formula & symmetry & system & theory & N(E) within ~0.4 eV of E$_{F}$ [states/eV per atom] \\
\hline
RhAl2 & Fm-3m & - & DFT-LDA & 0.452 \\
trigonal CrMoP$_{2}$ & P$\bar{3}$m1 & 3/3 superlattice & vdW-DF2 & 0.565 \\
orthorhombic ordered ZrIr$_{2}$Sn$_{0.5}$Si$_{0.5}$ & Amm2 & 1/1 superlattice & MGGAC & 0.524 \\
rhombohedral Lu$_{2}$SbBi & R$\bar{3}$m & - & revTPSS & 0.173 \\